According to r2SCAN+rVV10, a surface As atom (bonded to 3 Ga and As; 0.2 Å below the adsorbate-free surface's top heavy atom) beside reacted SF6 (split into F3S (with no bond to the surface) and 3 × F (on Ga)) on pristine GaAs (110) facet (coverage 0.74 per nm²) (remark: other products may be lower) has an As-Ga bond length (min) of 2.41 Å, a maximum As–Ga bond length of 2.54 Å and a bond length d(As-As) of 2.61 Å.